Calculated properties

## Sc₂PBi in #194
DFT (PBEsol) results
lowest optical phonon frequency at Γ (imaginary shown as negative): 52.08 cm-1

## Au₃NiCa₄ in #25
PET-OMat-S (machine-learned potential) results
lowest optical phonon frequency at Γ (imaginary shown as negative): 40.28 cm-1